Calculated properties

- gaseous C6F5, name: pentafluorophenyl radical: PBE0-D3(BJ)//ωB97X-D3(BJ) (remark: a ground state's spin is unsure) adiabatic ionization energy 9.52 eV
- gas-phase reaction AlCl2F → AlCl2 + F: r2SCAN+rVV10//PBE0-D3(BJ) (remark: not checked against measurements) reaction enthalpy at 298 K 632.5 kJ/mol
- gas-phase dissociative electron attachment e⁻ + Mo(EtCp)2H2 → Mo(EtCp)H2 + EtCp⁻: PBE0-D3(BJ)//ωB97X-D3(BJ) (remark: not checked against measurements) thermochemical threshold energy at 0 K 3.24 eV
- S⁺ formation from LuS⁺ by Lu loss in the gas phase: ωB97M-V//ωB97X-D3(BJ) (remark: not checked against measurements; includes a large, rough spin-orbit shift; an atom's spin-orbit lowering may be too small) dissociation energy at 0 K 8.50 eV
- an O vacancy with 2 N in place of 2 O beside it near the interface of amorphous SiO2 on amorphous InGaZnO4 (model 2), 0.5 Å into the amorphous InGaZnO4 from interface 1: HSE06 hybrid DFT (remark: one site in one model; this method missed its lab check) isotropic N-14 hyperfine coupling of the atom with the most spin (charge state +3) 32.9 MHz
- a-In-Zn-O (In:Zn = 1:1) containing an H_i defect: HSE06 (relaxed in HSE06) (remark: a learned potential made the glass; not checked against measurements) standard deviation over sites of the lowest single-hop barrier (charge +1, the proton moves to another O) 0.29 eV
- bond scission in adsorbed SiH$_3$Cl yielding SiH$_2$Cl* + H* on the Si/Ti-terminated (131) plane of the C54 polymorph of TiSi$_2$ (Miller indices for a < b < c): RPBE//rev-vdW-DF2 (remark: not checked against measurements) reaction energy (each species adsorbed separately) -0.37 eV
- 4H-SiC(0001) surface with each topmost Si atom terminated by one H, band of the antisymmetric Mo-O stretch of O bonded to Mo (one mode per cell) at the reacting site after the step Si-H* + MoO2Cl2 → Si-MoO2Cl* + HCl, simulation cell of 1.0 nm²: GGA-PBEsol (remark: the product may have lower forms) harmonic wavenumber 974 cm-1
- gas-phase dissociation InH(NMe3) → InH + NMe3: PBE0-D3(BJ)//ωB97X-D3(BJ) (remark: not checked against measurements) bond dissociation energy at 0 K 0.53 eV
- amorphous InGaZnO4 (cooled at 3 K/ps), In atom (neighbours O at 2.06, 2.07, 2.09, 2.19 and 2.23 Å; nearest metal Zn at 3.00 Å), defect-free, quenched sample 2: r2SCAN ΔSCF (remark: not checked against measurements; a learned potential made the glass) core-level In 3d binding-energy shift (relative to its element's mean in the defect-free film) -0.07 eV
- β-silicon nitride, hydrogen–silicon defect pair ($\mathrm{H_{i}}$–$\mathrm{Si_{N}}$), charge +1, spin 1/2, on the N site with 3 Si at a mean 1.74 Å, about Cs symmetry, nucleus: Si with 3 N at 1.72 to 1.75 Å and 1 Si at 2.19 Å, 2.19 Å from the atom with the most spin, mean of 2 alike: DD-PBE0 on HSE06 geometries (remark: this charge is never the stable one; the isotropic part lacks core polarization) isotropic ²⁹Si hyperfine coupling a -24.1 MHz, axial ²⁹Si hyperfine coupling b (A∥ = a + 2b) -4.39 MHz
- isolated neutral Te–Xe atom pair, zero of energy at infinitely separated atoms, lowest electronic state obtained: scalar-relativistic r2SCAN (remark: not checked against measurements) interaction energy (2.4 Å apart) 1.870 eV, interaction energy (2.6 Å apart) 1.076 eV, interaction energy (2.8 Å apart) 0.862 eV, interaction energy (3 Å apart) 0.454 eV, interaction energy (3.25 Å apart) 0.165 eV, interaction energy (3.5 Å apart) 0.042 eV
- clean (110) facet of W, reaction Hf(NO3)4 → HfN4O12* (with its ring open) at a full inhibitor layer of acetylacetone (enol) (bound by Hacac → C5H7O2* + ½ H2; 2.7 per nm²), 1.48 nm² slab cell, gas phase at 10 Pa: transition-state theory on rev-vdW-DF2//r2SCAN+rVV10 (remark: not checked against measurements; an upper limit; with estimated vibrations) log10 of the reaction probability per collision (250 °C) 0.0
- 2L ZrSe$_2$ with antiparallel AbC-AcB stacking order, at 2 GPa vertical pressure, sites listed from the bottom up, capitals for anions: HSE06 on r2SCAN+rVV10 geometries (remark: not checked against measurements) mean electrostatic potential at the upper layer's atoms minus the lower's 55.4 mV
- gas-phase dissociative ionization e⁻ + BMeCl2 → BMeCl + Cl⁺ + 2 e⁻: ωB97M-V//ωB97X-D3(BJ) (remark: not checked against measurements) thermochemical threshold energy at 0 K 18.28 eV
- Ga-for-W substitution in a freestanding 2H-phase WSe$_2$ monolayer: HSE06 hybrid DFT (remark: a charge is only barely stable) most stable charge with Fermi level in mid gap 0.00 e, highest stable charge 1 e, lowest stable charge -2 e
- water-induced Ge–Si bond scission in aqueous Ge(SiH$_3$)(OH)$_2$-SiH$_3$ (a molecular model of SiGe), associative pathway in pure water, 3 extra explicit H2O: ωB97M-V/C-PCM//B3LYP-D4 (remark: this method missed its lab check; in ωB97M-V/SMD it lies below a neighboring minimum, so is no barrier from that side) Gibbs energy of the first transition state relative to the separated reactants (Ge-O forms and 2 H transfers, 25 °C) 99.9 kJ/mol, Gibbs energy of the third transition state relative to the separated reactants (2 H transfers, 25 °C) 153.0 kJ/mol
- hexagonal wurtzite Al$_{0.67}$Sc$_{0.33}$N with a cation-site Be fraction of 2.08% and an anion-site O fraction of 2.08%, stress-free, Al$_{31}$Sc$_{16}$BeN$_{47}$O SQS supercell, one configuration: GGA-PBEsol (remark: the same calculation in r2SCAN+rVV10 missed its lab check) electromechanical coupling kt² 25.2 %
- gaseous BCl2(dmae), name: dichloro(2-dimethylaminoethoxy)borane: r2SCAN-D4//ωB97X-D3(BJ) (remark: not checked against measurements) vertical ionization energy 9.15 eV, adiabatic ionization energy 8.85 eV
- carbon (C) in No. 227, substitutional nitrogen, defect charge of +1: r2SCAN meta-GGA (remark: such values missed their lab check) initial-state C 1s binding-energy shift from the perfect crystal (mean over 4 atoms 1.6 Å from the defect's centre) 2.23 eV, initial-state C 1s binding-energy shift from the perfect crystal (mean over 12 atoms 2.5 Å from the defect's centre) 0.97 eV
- thin melt-quenched SiOCH film on hcp Ru(10$\bar{1}$0), 92 Å² surface cell, slab cut so its surface layer lies 0.78 Å above the subsurface layer, covered by 63 atoms per nm², mean of 2 samples: r2SCAN meta-GGA (remark: not checked against measurements; a learned potential made the layer) fraction of reflected electrons that keep their in-plane wavevector 0.37, fraction of electrons reflected into another band 0.58
- bare InN(11$\bar{2}$0), reaction Ga (adatom) + In (top layer) → Ga (top layer) + In (adatom) (an adatom's exchange into the top layer), surface supercell of 1.40 nm²: transition-state theory on r2SCAN+rVV10 (remark: not checked against measurements) log10 of the rate constant of crossing the barrier in s⁻¹ (from an intermediate, 400 °C) 3.6, log10 of the rate constant of crossing the barrier in s⁻¹ (from an intermediate, 550 °C) 5.2, log10 of the rate constant of crossing the barrier in s⁻¹ (from an intermediate, 700 °C) 6.3
- SiO$_2$ on (001) silicon (model 2), Si atom (bonded to 1 H at 1.63 Å, 1 O at 1.64 Å and 2 Si at 2.35 Å; bonded to the added H; 2.8 Å into the Si from the interface) at a regular Si-Si bond with added H (charge +1; 1.9 Å into the Si from the interface) in a stack: HSE06 ΔSCF (remark: atoms' shifts narrowly missed their lab check; one small model of the interface; the frozen core made Si's shifts 12% too large in test molecules) core-level Si 2p binding-energy shift (relative to the same atom without the defect) 1.23 eV
- a free-standing (-111) film of 10 cation layers cut from monoclinic (P21/c) Hf0.5Zr0.5O2, Hf and Zr in alternate planes, bare: r2SCAN+rVV10 (remark: not checked against measurements) mean bond length of O bound to 2 cations (at the face with the higher vacuum level) 1.98 Å, mean Bader charge of O bound to 2 cations (at the face with the higher vacuum level) -1.21 e, mean bond length of O bound to 3 cations (at the face with the higher vacuum level) 2.14 Å, mean Bader charge of O bound to 3 cations (at the face with the higher vacuum level) -1.33 e, mean bond length of O bound to 4 cations (at the face with the higher vacuum level) 2.19 Å, mean Bader charge of O bound to 4 cations (at the face with the higher vacuum level) -1.36 e
- initially clean rutile TiO$_2$(110) with 0.9 O atoms per nm² each replaced by 2 Br atoms, cell area 1.15 nm²: r2SCAN+rVV10 (remark: a rebuilt layer, which a real surface needn't reach; sensitive to the slab's thickness) mean Bader charge (added Br bonded to 2 Ti) -0.58 e, mean Br-Ti bond length (added Br bonded to 2 Ti) 2.616 Å
- B2 RuAl in Pm-3m, (001) top surface, current along [100], single crystal with fully diffuse surfaces: r2SCAN + a Boltzmann size-effect model (remark: not checked against measurements; its bulk resistivity comes from a calculation that missed its lab check) thin-film resistivity at 295 K (5 nm thick) 10.3 μΩ cm, thin-film resistivity at 295 K (10 nm thick) 8.54 μΩ cm, thin-film resistivity at 295 K (20 nm thick) 7.58 μΩ cm
- a-HfO$_2$ on a-Al$_2$O$_3$, Al atom (bonded to 4 O at 1.82 to 2.01 Å; 1.6 Å from the defect's centre; 1.9 Å into the amorphous Al2O3 from the interface) at an O vacancy (charge 0; 0.3 Å into the amorphous Al2O3 from the interface) in a stack: HSE06 ΔSCF (remark: atoms' shifts narrowly missed their lab check; one small model of the interface; the frozen core made Al's shifts 12% off in test molecules) core-level Al 2p binding-energy shift (relative to the mean line inside the amorphous Al2O3 without the defect) -0.57 eV
- a shorted capacitor of polar (Pca21) Hf0.5Zr0.5O2 (001) between Rh(111) electrodes, 8 cation planes thick, ordered alloy, fcc Rh strained to fit the film, abrupt single-domain model, polarization counted from cubic fluorite: PBEsol on r2SCAN+rVV10 geometries (remark: the same calculation in HSE06 missed its lab check; the electrode is strained by up to 5.4%) electron barrier (interface that the polarization points away from) 2.05 eV, electron barrier (interface that the polarization points toward) 2.28 eV, hole barrier (interface that the polarization points away from) 2.00 eV, hole barrier (interface that the polarization points toward) 1.77 eV
- RhAl in Pm-3m, off-center C on Rh's site: GGA-PBEsol (remark: not checked against measurements) formation energy relative to that of C's most stable site (extreme Rh-rich limit, where a native defect costs no energy) 1.42 eV, formation energy relative to that of C's most stable site (extreme Al-rich limit, where a native defect costs no energy) 0.00 eV, formation energy relative to that of C's most stable site (chemical potentials midway between their two extremes) 0.00 eV
- amorphous Ga2O3, O atom (bonded to 3 Ga at 1.83 to 1.99 Å) (the 2nd highest in coupling of 3 such), defect-free, quenched sample 2: r2SCAN meta-GGA (remark: such values missed their lab check; a learned potential made the glass) quadrupole coupling C_Q of ¹⁷O 5.65 MHz, field-gradient asymmetry η 0.59
- clean (0001) facet of Ru, (cyclopentadienyl)tris(dimethylamido)hafnium adsorbed on a full inhibitor layer of butanethiol (bound by BuSH → C4H9S* + ½ H2; 5.7 per nm²), supercell area of 1.57 nm²: transition-state theory on optB88-vdW//r2SCAN+rVV10 (remark: not checked against measurements; with estimated vibrations) log10 of the rate constant of molecular desorption in s⁻¹ (150 °C) 9.7, log10 of the rate constant of molecular desorption in s⁻¹ (250 °C) 11.5, log10 of the rate constant of molecular desorption in s⁻¹ (350 °C) 12.7
- CH$_2$N(a) → CH$_2$(a) + N(a) on the Si-terminated (112) face of the tetragonal polymorph of WSi$_2$: rev-vdW-DF2 (remark: the surface itself rearranges) C-N distance in the transition state (breaking bond) 1.79 Å, magnitude of the transition state's imaginary frequency (rigid slab) 580 cm-1, net Bader charge on the adsorbate in the transition state -2.07 e, zero-point correction to the forward barrier -0.07 eV